{"compound": "B5PAsSb3", "space_group": "R3m, No. 160", "system": "+0.75% biaxial strain in the (10-10) plane", "method": "HSE", "computed energy band gap [eV]": 1.03}